DFT results

With r2SCAN meta-GGA, we obtain for the Σ41 (540)[001] symmetric tilt grain boundary in fcc Au (remark: may depend on the cell's size) a nearest-neighbour Au–Au distance of 2.69 angstrom.